Calculated properties

the surface reaction CH₃N(CH₂)NH₂_ads → CH₃N(CH)NH₂_ads + H_ads on single-crystal Ru(0001) was studied in harmonic transition-state theory on RPBE//rev-vdW-DF2, where its log10 of the forward rate constant in s⁻¹ at 200 °C equals 8.2, its log10 of the forward rate constant in s⁻¹ at 300 °C equals 9.1, its log10 of the forward rate constant in s⁻¹ at 400 °C equals 9.7 and its log₁₀(k_−1/s⁻¹), reverse step, per site with θ = 1 for each reacting adsorbate, T = 300 °C equals 7.1.
Within harmonic transition-state theory on RPBE//rev-vdW-DF2, the surface reaction Al(CH₃)₃Cl(ads) + MoCl₄(ads) → Al(CH₃)₂Cl(ads) + Mo(CH₃)Cl₄(ads) on Mo(321) (remark: the barrier may be far too high, as the path may not begin at the reactant's lowest pose; only an estimate, as no saddle converged; further bonds break past the saddle) is found to have a lg(kf/s⁻¹) at 200 °C, site-normalised, unit coverages of -5.3, a lg(kf/s⁻¹) at 300 °C, site-normalised, unit coverages of -2.2, a lg(kf/s⁻¹) at 400 °C, site-normalised, unit coverages of 0.0 and a log₁₀(k_−1/s⁻¹), reverse step, per site with θ = 1 for each reacting adsorbate, T = 300 °C of -5.2.
Within harmonic transition-state theory on RPBE//rev-vdW-DF2, HCOO* → CO₂* + H* on Rh(111) precovered with 6.0 CO/nm² (1.01 nm² cell) (remark: the barrier may be too high, as the path starts above the reactants' lowest state) is found to have a log10 of the forward rate constant in s⁻¹ at 200 °C of 6.5, a log10 of the forward rate constant in s⁻¹ at 300 °C of 7.8, a log10 of the forward rate constant in s⁻¹ at 400 °C of 8.7 and a log₁₀(k_−1/s⁻¹), reverse step, per site with θ = 1 for each reacting adsorbate, T = 300 °C of 1.7.